First-principles data

With r²SCAN, we obtain for B at the Σ3 (111)[1-10] symmetric tilt grain boundary (coherent twin) in fcc Cu (interstitial, 6.02 solute atoms per nm²) (remark: the solute's site lies off the boundary plane) a shortest B-Cu distance of 1.96 Å, a Bader charge of the B solute of -0.28 e and an expansion normal to the boundary, relative to the clean one of 0.42 Å. With RPBE on rescaled rev-vdW-DF2 geometries, we obtain for Ni/Si-terminated NiSi(010) with one Ni atom 3.3 Å below the surface replaced by Br (shortest axis b, longest axis c) (remark: the same calculation in rev-vdW-DF2 missed its lab check on pure metals; metastable, as a structure with a displaced host atom lies lower) a substitution energy (Br taken from gaseous HBr minus ½ H2, Ni returned to ferromagnetic solid Ni) of 5.64 eV. With optB88-vdW//rev-vdW-DF2, we obtain for the reaction Mo(PhEt)2(g) + 32 N2O(g) → Mo(s) + 16 CO2(g) + 10 H2(g) + 32 N2(g) (PhEt: ethylbenzene) (remark: this method missed its lab check, putting depositions too far uphill) an electronic reaction energy of -74.23 eV, a reaction free energy with each gas at 1 bar (200 °C) of -94.24 eV, a reaction free energy with each gas at 1 bar (300 °C) of -97.75 eV and a reaction free energy with each gas at 1 bar (400 °C) of -101.33 eV. With ωB97M-V/SMD//B3LYP-D4, we obtain for the aqueous cleavage of the Hf-O bond of HfF3-OSi(OH)3 (a cluster model of a silicate of Hf) by acid hydrolysis with H3O⁺ (explicit solvation by 3 extra waters, 1 molar etchant, hydrolytic mechanism) (remark: this method missed its lab check; the metal has fewer neighbors than in many solids, so may react far more easily than its film; the metal may hold too few waters; ωB97M-V's barriers on metals are below measured ones; forms with a further bridge, which can be much lower, were left out) a Gibbs energy barrier at 25 °C (largest rise from the reactants or any minimum reached first) of 28.2 kJ/mol and a log10 of the Eyring rate per bond in s⁻¹ (25 °C, 1 mol/L of etchant) of 7.8.